face-centered cubic Pt: theory against experiment

Lattice constant a: calculated: vdW-DF2 4.113 Å; DFT-LDA 3.889 Å; rev-vdW-DF2 3.95 Å; revTPSS 3.915 Å; vdW-DF-cx 3.927 Å; r²SCAN+D4 3.93 Å; HSE 3.934 Å; BLYP 4.052 Å; BEEF-vdW 3.998 Å; GGA-PBE 3.968 Å; r²SCAN 3.943 Å; PBE0 3.936 Å; GGA-PBEsol 3.917 Å; OFR2 3.923 Å | lab: 3.92 Å (cubic); 3.924 Å (fcc, 298 K); 3.923 Å (cubic, 300 K); 3.926 Å (fcc)
Bulk modulus: calculated: LAK 208 GPa; GGA-PBEsol 290.2 GPa; GGA-PBE 250 GPa; PBE+rVV10L 261.9 GPa; vdW-DF-C09 279.5 GPa; TPSS 272.5 GPa; DFT-LDA 308.5 GPa; revTPSS 291.1 GPa; AM05 293.1 GPa; optB88-vdW 246 GPa; vdW-DF-cx 282 GPa; vdW-DF3-opt2 267 GPa; r²SCAN 272.8 GPa; RPBE 231 GPa | lab: 278.3 GPa (300 K); 276 GPa (fcc); 282.7 GPa (298 K); 276.4 GPa (300 K, Vinet fit, shock compression)
Grüneisen parameter at 300 K: calculated: r²SCAN 2.75; PET-OMAD-S (machine-learned potential) 2.8; GGA-PBEsol 2.571; GGA-PBE 2.639 | lab: 2.54 (derived from expansion, compressibility and heat capacity)